DFT results

[PET-OMat-S (machine-learned potential)] tetragonal HfTiCN (P4/mmm, no. 123), +2% (001) biaxial strain: energy relative to the unstrained cell = 14.08 meV/atom, mean in-plane stress, positive in tension = 9.693 GPa
[PBEsol] trigonal Al2ScN3 (P3m1, no. 156), +1% (0001) biaxial strain: energy relative to the unstrained cell = 2.586 meV/atom, mean in-plane stress, positive in tension = 3.635 GPa
[PET-OMAD-S (machine-learned potential)] trigonal Ga3InN3As (P3m1, no. 156), +2.4% axial strain along [0001] at fixed cross-section: energy relative to the unstrained cell = 6.081 meV/atom, uniaxial stress, positive in tension = 5.247 GPa
[MACE-MPA-0 (machine-learned potential)] rhombohedral barium titanate, -1% (0001) biaxial strain: energy relative to the unstrained cell = 2.529 meV/atom, mean in-plane stress, positive in tension = -3.092 GPa
[PET-MAD-S 1.6 (machine-learned potential)] rhombohedral Sn3MoS8 (R-3m, no. 166), -1% (0001) biaxial strain: energy relative to the unstrained cell = 1.243 meV/atom, mean in-plane stress, positive in tension = -0.859 GPa
[PBEsol] monoclinic NbScLaNaO6 (C2/m, no. 12), uniaxial strain ε = +2% along [100]: energy relative to the unstrained cell = 3.344 meV/atom, uniaxial stress, positive in tension = 4.397 GPa
[PBE] rhombohedral SnMg2GeO6 (R3, no. 146), +2% (11-20) biaxial strain, out-of-plane dimension fixed: energy relative to the unstrained cell = 9.132 meV/atom, mean in-plane stress, positive in tension = 6.969 GPa
[SevenNet-l3i5 (machine-learned potential)] LiCrPBr (P3m1), +4.5% biaxial strain in the (0001) plane, other dimensions held: energy relative to the unstrained cell = 25.11 meV/atom, mean in-plane stress, positive in tension = 4.447 GPa
[PET-OMAD-S (machine-learned potential)] monoclinic InAlSc4N6 (C2/m, no. 12), uniaxial strain ε = -1% along [010]: energy relative to the unstrained cell = 1.290 meV/atom, uniaxial stress, positive in tension = -3.758 GPa
[r²SCAN+D4] trigonal tellurium, uniaxial strain ε = -4.5% along [1-100]: energy relative to the unstrained cell = 4.134 meV/atom, uniaxial stress, positive in tension = -0.871 GPa
[r2SCAN] orthorhombic AlInPSb (Pmm2, no. 25), uniaxial strain ε = +2.4% along [001]: energy relative to the unstrained cell = 3.038 meV/atom, uniaxial stress, positive in tension = 1.528 GPa
[PBEsol] orthorhombic Al8CuPtIr2 (C222, no. 21), uniaxial strain ε = +1.2% along [001]: energy relative to the unstrained cell = 1.020 meV/atom, uniaxial stress, positive in tension = 1.702 GPa